DFT results

At the r²SCAN level, orthorhombic Ca2Pt4Zn5 [Fmmm, #69] shows an ε2 at 3 eV excluding the intraband (Drude) term of 8.3 and an ε2 at 5 eV excluding the intraband (Drude) term of 6.1. At the r²SCAN level, orthorhombic Sr2MgAu [Amm2, #38] shows a bulk modulus K of 27 GPa. According to r2SCAN+rVV10, triclinic C13H13NO4 [P-1, #2] has a calculated minimum direct energy gap of 2.43 eV. According to r²SCAN, orthorhombic SmFeB4 [Pbam, #55] (remark: metallic, and in good metals electrons carry most of the heat) has a bulk modulus divided by modulus of rigidity of 1.07, a longitudinal wave velocity of 7.85 km/s, a transverse sound velocity of 5.06 km/s, an average sound velocity of 5.55 km/s, a characteristic Debye temperature Θ of 767 K and a κL,min of 2.2 W/(m K). At the r²SCAN level, trigonal silver fulminate (AgCNO) [R-3, #148] shows an average QTAIM atomic volume of Ag of 21.5 Å3, an average QTAIM atomic volume of C of 12.4 Å3, an average QTAIM atomic volume of O of 14.8 Å3 and an average QTAIM atomic volume of N of 14.6 Å3. At the r²SCAN level, monoclinic RbTl2PuF6 [P21/c, #14] shows an energy above the hull (EAH) of 65 meV/atom, a cohesion energy of 4.30 eV per atom, a ρ of 6.54 g/cc and a spin-orbit-corrected formation energy per atom of -2.905 eV per atom. According to r²SCAN, monoclinic CaCr2O7 [P21, #4] has an energy above the hull (EAH) of 41 meV/atom, a cohesion energy of 5.04 eV per atom and a ρ of 2.49 g/cc. According to r²SCAN, tetragonal Cu3Ga [I4/mmm, #139] has a lightness (L*) of 85, an a* value of 6, a b* coordinate in CIELAB colour space of 13 and a C* value in CIELAB color space of 14. At the r²SCAN level, tetragonal TaPt6Cu [P4/mmm, #123] shows an EFG tensor eigenvalue Vzz for Ta of -2.88 ×10²¹ V/m², a Ta-site field-gradient asymmetry parameter of 0.00, a magnitude of the Ta quadrupole coupling constant of 221 MHz, a max. NQR freq. (Ta) of 47.3 MHz, an EFG tensor eigenvalue Vzz for Cu of 1.80 ×10²¹ V/m² and a Cu-site field-gradient asymmetry parameter of 0.00. At the r²SCAN level, tetragonal Hf3TiRh2 [P4mm, #99] shows a calculated electronic band gap of 0.00 eV. According to r²SCAN, Zr3SnC2 MAX phase has an average QTAIM atomic volume of Zr of 13.2 Å3, an average QTAIM atomic volume of Sn of 29.0 Å3 and an average QTAIM atomic volume of C of 14.9 Å3. At the r²SCAN level, La2Rh2Ag [Immm] shows an average La Bader charge of 1.36 e, an average Rh Bader charge of -1.10 e and an average Ag Bader charge of -0.52 e. According to r2SCAN+rVV10, C30H24Cl2N8O2 [P-1] has a mean atomic volume of 10.1 Å^3/atom. According to r²SCAN, tetragonal Sr4Cu2Mn3O8Se2 [I4/mmm, #139] has a μ_0M_s of 0.49 T and an electron spin polarisation at εF of 56 %. At the HSE06 level, orthorhombic HoSeF [Pnma, #62] (remark: 4f levels left out) shows a calculated minimum direct energy gap of 2.88 eV. According to r2SCAN + spin-orbit coupling, rhombohedral ZrHSI [R3m, #160] has a SOC-induced valence-band spin splitting of 62 meV and a CB spin splitting of 9 meV. At the r²SCAN level, the 193Ir nuclear gamma resonance (NGR) spectrum of double perovskite NaPr2IrO6 shows a δIS (Ir, rel. to Ir metal) of 0.04 mm/s. According to r2SCAN shifted to the HSE06 gap, monoclinic Na3US4 [P2/c, #13] has a calculated optical absorption onset relative to Eg of 0.49 eV, an E_onset (direct absorption, α = 10/μm) of 3.33 eV, a direct absorption coefficient at 589 nm of 0.00 per μm and an ideal solar conversion efficiency of a 0.5 micron thick PV cell without phonon-assisted absorption of 4.5 %. At the r²SCAN level, Ac3AuO6 [P2/m] shows an electron effective mass of 1.30 m0. At the r²SCAN level, trigonal TlIrIO6 [P312, #149] shows a formation energy per atom of -0.56 eV per atom. At the r²SCAN level, hexagonal Gd5Ru19P12 [P-62m, #189] shows an elastic stiffness constant C11 of 340 GPa, an elastic stiffness constant C12 of 191 GPa, an elastic stiffness constant C13 of 153 GPa, an elastic stiffness constant C33 of 317 GPa and an elastic stiffness constant C44 of 123 GPa. According to r²SCAN, orthorhombic ErRhGa [Pnma, #62] (remark: metallic, and in good metals electrons carry most of the heat) has a bulk modulus divided by modulus of rigidity of 3.84, a longitudinal wave velocity of 4.03 km/s, a transverse sound velocity of 1.77 km/s, an average sound velocity of 2.00 km/s, a characteristic Debye temperature Θ of 226 K and a κL,min of 0.61 W/(m K). According to r²SCAN, tetragonal MgPtCuZn [I-4m2, #119] has a plasma frequency ωp of 7.33 eV, a root mean square (RMS) electron velocity on the Fermi surface of 9.65 ×10⁵ m/s, a λ × ρ0 of 9.54 ×10⁻¹⁶ Ω m², a plasma frequency along the direction where it is lowest of 6.71 eV, a max. plasma freq. of 8.45 eV and a resistivity scaling figure of merit ρλ for the best axis of 7.90 ×10⁻¹⁶ Ω m². According to r²SCAN, Pd12In3Sb [P4/mmm] has a DOS at EF of 0.60 per eV per atom.